Calculated properties

Q: What does r2SCAN+rVV10 give for a neutral S atom on C's site in clean diamond (001) 2x1 (1.01 nm² surface cell) (remark: a carrier lies partly on the slab's underside; the reference's carrier lies at the surface, so it depends on that one's depth)?
A: The average S–host bond length in the topmost atomic layer is 1.84 Å.